| compound | system | method | minimum Ti–F bond length [angstrom] | longest Ti–F bond [angstrom] | interatomic distance of the Ti-O bond (adsorbate to substrate) [angstrom] | height relative to the topmost heavy atom of the surface before adsorption [angstrom] |
|---|---|---|---|---|---|---|
| hydroxylated α-Al2O3(0001) surface with 15.3 bridging OH groups per nm² | Ti atom (bonded to 4 F, and to O of the surface) of intact adsorbed TiF4, coverage 0.73 per nm² | r2SCAN+rVV10 | 1.77 | 1.86 | 1.96 | 2.2 |